According to GGA-PBEsol, Ba<sub>2</sub>Fe<sub>4</sub>S<sub>3</sub>Se<sub>3</sub> in Amm2, orthorhombic (remark: doubtful) has a computed band gap of 0.00 eV. According to EAM (force field), PdAuPb4 in I422 (-1.2% biaxial strain in the (001) plane) (remark: doubtful: it relaxed to a cell whose proportions differ from the given one's by over 8%) has an E<sub>strain</sub> of 1.353 meV/atom and a half-trace of the in-plane stress tensor (compression negative) of -0.700 GPa.